Simulation summary

Calculations on ordered CdS0.5Se0.5 in R-3m (shear strain of +3% between the [1-100] and [11-20] directions) with HSE12s yield a calculated band gap of 0.62 eV.
Calculations on Sc4PtCu2Ga in R-3m with hybrid DFT (HSE06) yield a calculated band gap of 0.00 eV.